Simulation summary

Calculations on Zr-site Zn (Zn(Zr)) in m-zirconium dioxide (charge -1, spin 1/2, about C1 symmetry, nucleus: Zr with 7 O at 2.08 to 2.20 Å, 2.08 Å from the atom with the most spin) with r2SCAN on HSE06 geometries (remark: this charge is never the stable one; the isotropic part lacks core polarization; in a test radical the isotropic part was over 25% off the all-electron value) yield a ⁹¹Zr dipolar hyperfine term T (A∥ = a_iso + 2T) of -0.45 MHz.